Within RPBE//rev-vdW-DF2, the elementary step CH3NC(CH3)NCH2O* + * → CH3NC(CH3)NCH2* + O* on Cu(111) is found to have an E_TS − E_IS, with the adsorbed reactant as initial state of 1.05 eV.
Within optB88-vdW//rev-vdW-DF2, the surface dissociation step CH3CH(CH3)NCCH3* + * → CH3CH(CH2)NCCH3* + H* on Co/Si-terminated CoSi2(110) (remark: the same calculation in rev-vdW-DF2 missed its lab check) is found to have an E_TS − E_IS, with the adsorbed reactant as initial state of 0.96 eV.
Within r²SCAN+rVV10//rev-vdW-DF2, the dissociation of Al(N(CH3)2)3F* into Al(N(CH3)2)2F* and N(CH3)2* on Al/Ru-terminated RuAl(110) (remark: the same calculation in rev-vdW-DF2 missed its lab check; the slab's lower magnetic state isn't used) is found to have an E_TS − E_IS, with the adsorbed reactant as initial state of 0.18 eV.
the reaction Hf(CH3)(Cp)* → Hf(Cp)* + CH3* on Si-terminated HfSi(210) (axes b < c < a) was studied in RPBE//rev-vdW-DF2, where its E_TS − E_IS, with the adsorbed reactant as initial state equals 1.39 eV.
CH2C(CH2)N* dissociation to CH2C(CH)N* and H* on NiSi(010) with mixed Ni/Si termination (indexed with b < a < c) was studied in r²SCAN+rVV10//rev-vdW-DF2 (remark: the same calculation in rev-vdW-DF2 missed its lab check; the surface itself rearranges), where its E_TS − E_IS, with the adsorbed reactant as initial state equals 1.24 eV.
Within rev-vdW-DF2, the reaction AlH2(Me-amd)* → AlH(Me-amd)* + H* on Co(0001) (Me-amd: N,N'-dimethylacetamidinate) (remark: this method missed its lab check; the barrier may be too low, as DFT didn't follow the whole path) is found to have an E_TS − E_IS, with the adsorbed reactant as initial state of 0.14 eV and a transition-state energy relative to the gas-phase reactant of -2.18 eV.
the reaction Ti(CH3CH(CH2)O)(CH3CH(CH3)O)* → Ti(CH3CH(CH3)O)* + CH3CH(CH2)O* on Si/Ti-terminated Ti5Si3(0001) was studied in RPBE//rev-vdW-DF2 (remark: the program warned about an electronic state), where its E_TS − E_IS, with the adsorbed reactant as initial state equals 1.49 eV.
Within rev-vdW-DF2, the reaction Al(hfac)(CH3)2* → Al(hfac)(CH3)* + CH3* on Rh(100) (hfac: hexafluoroacetylacetonate) (remark: this method missed its lab check) is found to have an E_TS − E_IS, with the adsorbed reactant as initial state of 0.06 eV and a transition-state energy relative to the gas-phase reactant of -2.69 eV.
the surface reaction SiBr2I2* → SiBr2I* + I* over ZrSi2(021), Si-terminated, axes c < a < b was studied in RPBE//rev-vdW-DF2 (remark: the reactant is unbound in this method, so this means little), where its E_TS − E_IS, with the adsorbed reactant as initial state equals 0.04 eV.
the surface dissociation step CH3Cl* + * → CH3* + Cl* on Hf/N-terminated HfN(100) was studied in rev-vdW-DF2 (remark: this method missed its lab check), where its E_TS − E_IS, with the adsorbed reactant as initial state equals 0.12 eV and its transition-state energy relative to the gas-phase reactant equals -0.46 eV.
the dissociation of adsorbed (CH3)3CNH2 into adsorbed (CH3)3CNH and H on NH-precovered Mo(110) (10.7 NH per nm²) (1.12 nm² of surface per periodic cell) was studied in rev-vdW-DF2 (remark: this method missed its lab check on clean surfaces' barriers), where its E_TS − E_IS, with the adsorbed reactant as initial state equals 1.15 eV, its transition-state energy relative to the gas-phase reactant equals 0.53 eV and its TS energy shift, covered minus clean surface, gas-referenced equals 1.19 eV.
the reaction AlI3* → AlI2* + I* on Al-terminated Al3Ti(110) precovered with 6.4 I per nm² (1.4 nm² cell) was studied in rev-vdW-DF2 (remark: this method missed its lab check on clean surfaces' barriers; the layer rearranges into a higher form than its reference, and a lower one may exist; an adsorbed state may be short-lived; it may split as it lands; the layer has a lower arrangement that the search missed; the surface itself rearranges; only an estimate, as no saddle converged; the reactant is unbound in this method, so this means little), where its E_TS − E_IS, with the adsorbed reactant as initial state equals 0.71 eV.